First-principles data

PBEsol+SOC predicts that a neutral missing platinum atom (v_Pt) in In1 Pt1 Zr1 in F-43m (24-atom cell) has a DOS within ~0.4 eV of E_F of 1.045 states/eV per atom. EV93 predicts that Pt3 S3 Se2 Te3 Ti1 in Cm has a DOS within ~0.4 eV of E_F of 0.207 states/eV per atom. DFT (LDA) predicts that antimony-site silicon (Si_Sb) in Fe1 Sb2 Y6 in P-62m (1 in 6) has a DOS within ~0.4 eV of E_F of 1.097 states/eV per atom, a net spin magnetization integrated over the cell of 0.000 μB and a largest atomic spin magnetic moment of 0.000 μB. DFT (LDA) predicts that neutral hydrogen at an interstitial site (H_i) in Ga2 La2 Zn1 in C2/m (30-atom cell) has a DOS within ~0.4 eV of E_F of 0.680 states/eV per atom. r²SCAN+SOC gives a neutral missing nitrogen atom (v_N) (site 2 of 6) in Hf1 N6 Ti4 Zr1 in P3m1 (48-atom cell) a DOS within ~0.4 eV of E_F of 0.400 states/eV per atom. MS-B86bl gives CaTi4O8 in R-3m a DOS within ~0.4 eV of E_F of 0.487 states/eV per atom. BLYP predicts that nitrogen-site silicon (Si_N) (site 1 of 3) in Al5 In1 N3 P3 in P3m1 (1 in 12) has a DOS within ~0.4 eV of E_F of 0.055 states/eV per atom. r²SCAN+rVV10+SOC gives a neutral missing magnesium atom (v_Mg) (next to 10 Mg and 2 Zr) in Mg14 Ni1 Zr1 in P-6m2 (32-atom cell) a DOS within ~0.4 eV of E_F of 0.498 states/eV per atom.